Calculated properties

Crystal & Case & Method & net magnetization [μB/atom] & observed \\
\hline
Cu3Au-type MnNi3 & biaxially strained by -0.8% in the (001) plane & hybrid DFT (HSE06) & 1.46 & unstrained MnNi3 (Cu3Au type, Pm-3m): saturation moment per atom = 1.1 μB (0 K, ordered state) \\